Simulation summary

* polar orthorhombic (Pca21) ZrO2 with Ti on 6.25% of the cation sites, (111) film at -3% biaxial strain, one quasi-random Zr30Ti2O64 cell, uniform polarization reversal with the polar and spacer layers swapping roles: HSE06 on r²SCAN+rVV10 geometries calculated band gap (at the transition state) 4.62 eV
* h-BN-like Al0.75Sc0.25N with 2.08% B substitution on the cation sublattice, layers constrained to be planar, unstressed, disorder represented by a single Al35Sc12BN48 quasirandom cell: r²SCAN+rVV10 (remark: the same calculation in HSE06 missed its lab check) calculated band gap (counting any defect levels) 2.13 eV
* yttrium-doped wurtzite Al0.75Sc0.25N (8.33% of cation sites), unstressed, disorder represented by a single Al32Sc12Y4N48 quasirandom cell: DFT-HSE06 (remark: this method missed its lab check) calculated band gap (counting any defect levels) 4.53 eV
* Hf0.5Zr0.5O2:Cr (Pca2₁, 6.25% cation-site substitution, 1.56% of O sites vacant for charge balance), unstressed, disorder represented by a single Hf15Zr15Cr2O63 quasirandom cell: DFT (LDA) (remark: not checked against measurements) calculated band gap (counting any defect levels) 1.44 eV
* Sr:HfO2 in the antipolar Pbca phase, 3.12 cation% Sr, with compensating V_O on 1.56% of O sites, epitaxially strained to the (001) plane of the polar phase at 0% biaxial strain, in its own lowest-energy orientation, single Hf31SrO63 SQS: HSE06 on r²SCAN+rVV10 geometries (remark: not checked against measurements) calculated band gap (counting any defect levels) 5.90 eV
* 8-layer stack of H-MoTe2 in AbA BcB CaC AbA BcB CaC AbA BcB stacking, bottom-up stacking notation, uppercase anions: DFT (LDA) (remark: not checked against measurements) calculated band gap 0.47 eV
* 5-layer stack of BN in Ab Bc Cb Ac Ca stacking, bottom-up stacking notation, uppercase anions: HSE06 on r²SCAN+rVV10 geometries (remark: not checked against measurements) calculated band gap 5.47 eV
* ZrO2:Sr (Pca2₁, 3.12% cation-site substitution, 1.56% of O sites vacant for charge balance), epitaxially strained to the (001) plane of the polar phase at -2% biaxial strain, in its own lowest-energy orientation, single Zr31SrO63 SQS: DFT-r2SCAN (remark: not checked against measurements) calculated band gap (counting any defect levels) 4.06 eV